DFT results

We ran PBEsol on diffusion of the pair of substitutional As and a vacancy on Si sites along the coincidence interface of tetragonal WSi2(110) with Ti-terminated TiN(111) (4:9 coincidence cell, rotation angle 0.2°, TiN strained by 1.2% and 0.4%) (remark: the same calculation in r2SCAN missed its lab check; an idealized interface) and found that its E_seg relative to the same defect in bulk WSi2 (negative = bound) is -0.91 eV.

When diffusion of the pair of substitutional C and a vacancy on Si sites along the (112)[1-10] symmetric tilt grain boundary in C11b WSi2 is calculated with r2SCAN (remark: not checked against measurements), the E_seg relative to the same defect in bulk WSi2 (negative = bound) is -3.46 eV.